Computed values

According to MACE-MPA-0 (machine-learned potential), Ca2PdAu3In2 (space group P3m1, trigonal) has an isotropic shear modulus μ (Hill approximation) of 24.51 GPa, a Hill-averaged Young's modulus of 64.72 GPa, a single-crystal elastic constant C11 of 101.9 GPa, a single-crystal elastic constant C12 of 55.27 GPa, a single-crystal elastic constant C13 of 37.91 GPa and a single-crystal elastic constant C33 of 82.33 GPa.

At the SG4 level, Ca3Nb2O8 (space group R-3m, rhombohedral) (remark: doubtful) shows a directional harmonic mean hole mass ⟨1/mh*⟩⁻¹ of 1.876 m0.

At the HSE06 level, Hf2Ge (space group I4/mcm) (+3% uniaxial strain along [110]) shows a mean atomic volume of 20 Å³ per atom.

At the r2SCAN+D3(BJ) level, Al4S2Se3Te (space group Pm, monoclinic) shows a median photon energy of the optical transitions of 5.723 eV.

At the LDA level, Zr2NbWN4 (space group C2/m, monoclinic) shows a calculated band gap of 0.0 eV.

According to GGA-PBEsol, GaAl4As4Sb (space group Imm2, orthorhombic) has a polycrystalline longitudinal sound velocity of 5.321 km s⁻¹, a transverse acoustic velocity vT in polycrystalline form of 3.003 km s⁻¹ and a Debye temperature (elastic) of 344.6 K.

According to SevenNet-l3i5 (machine-learned potential), Hf2MnS4 (space group C2/m, monoclinic) has a mean atomic volume of 19 Å³ per atom.

According to rMGGAC, FeSb2O6 (space group P-31m) (P-31m order with 67% unlike pairs) has a density of states within about 0.4 eV of the Fermi energy of 0.312 states/eV per atom, a spin polarisation in the vicinity of the Fermi level of -94.95 % and a largest atomic spin magnetic moment of 3.794 μB.

According to GGA-PBEsol, LiCoC4O4 (space group P-43m, cubic) (at p = 6 GPa) has a calculated minimum direct energy gap of 4.208 eV.

According to rVV10, C16H4Cl4N4 (space group P-1) (+1% biaxial strain in the (010) plane, other dimensions held) (remark: doubtful) has a conduction-band effective mass of 4.73 m0.

According to r²SCAN, a sheet of ScAlCl6 has a calculated band gap of 4.4 eV.

According to SOGGA, Li2Al2SiS6 (space group Cc, monoclinic) has a conduction-band effective mass of 0.42 m0.